Task: estimate the DD-r2SCAN result for Fe on Hf's site in monoclinic HfO2 (P21/c) (net spin 5 μB at charge -1 and 4 μB at charge -2) (remark: such values missed their lab check).
Answer: emission bandwidth at 0 K for electron capture by a center of charge -1 0.56 eV

Task: estimate the RPBE ΔSCF on r2SCAN+rVV10 geometries result for a C atom (bonded to O and Mo, and to 2 Ru and Al of the surface; one of 2 alike) of intact adsorbed Mo(CO)6 on bare RuAl(110) (coverage 1.00 per nm²) (remark: its lab check passed, but had no case like this; at best metastable, as a reacted form is lower).
Answer: C 1s core-level binding energy (CLBE, Fermi-level reference, aligned to one measured peak) 285.20 eV

Task: estimate the DFT-PBEsol result for monoclinic P21/c HfO2 with 6.25% cation-site Ca doping and 3.12% of O sites vacant for charge compensation (+2% biaxial strain relative to the polar phase's (111) plane, lowest-energy orientation for this phase, one Hf30Ca2O62 SQS cell) (remark: not checked against measurements).
Answer: mean static k value at fixed strain 18.7, static ε^S33 in the film frame, long axis at ~55° and twofold axis at ~55° to the film normal, normal within the obtuse monoclinic angle 19.0, orientationally averaged ε∞ 4.95, smallest principal component of the clamped static dielectric tensor 15.8, intermediate principal static κ at fixed strain 19.4 and maximum principal static dielectric constant, strain-clamped 20.8

Q: What does r2SCAN+rVV10 give for zinc blende GaN with Mg on 8.33% of the cation sites and O on 8.33% of the anion sites (stress-free, one quasi-random Ga44Mg4N44O4 cell) (remark: not checked against measurements)?
A: The lattice parameter a is 4.501 Å.

Task: estimate the PBE0-D3(BJ)//ωB97X-D3(BJ) result for electron-impact ion-pair formation from gas-phase Sb(OH) giving Sb⁺ + OH⁻ (remark: not checked against measurements; an atom's spin-orbit lowering may be too small).
Answer: reaction threshold energy from thermochemistry at 0 K 10.15 eV

Task: estimate the rev-vdW-DF2//r2SCAN+rVV10 result for MoO2Cl2 adsorbed on a full inhibitor layer of butanoic acid (bound by nPrCOOH → C4H7O* + O* + ½ H2; 3.9 per nm²) on bare Mo(110) (1.54 nm² cell) (remark: not checked against measurements; it binds more strongly between the inhibitors; the inhibitors move aside, over an unknown barrier).
Answer: molecular E_ads, negative for exothermic adsorption -0.89 eV

Task: estimate the DFT-HSE06 result for interstitial As in 3C-SiC (F-43m) (charge +1, 2 unpaired electrons).
Answer: separation between the arsenic atom and each of its 3 nearest silicon atoms 2.20 Å and d(As–Si) for the 4th nearest Si atom 2.22 Å

Task: estimate the r2SCAN+rVV10 result for the reaction Si-O + HBr → Si-Br + H-O of one molecule with one Si-O bond in OSG network (SiCOH) of composition Si27C18O45H54 with 1.5 silicon atoms per CH3 group (TS, one site selected for a low TS, site geometry: d(Si–O) = 1.63 Å, ∠Si–O–Si = 140°, neighbors: 3 O + 1 C (attacked Si), 2 Si (leaving O)) (remark: the glass is a bond-switching model).
Answer: q_Bader(attacked Si) 3.00 e, Bader charge on the leaving O atom -1.51 e, Bader charge on the Br atom of the molecule -0.68 e and Bader charge on the transferred H atom 0.65 e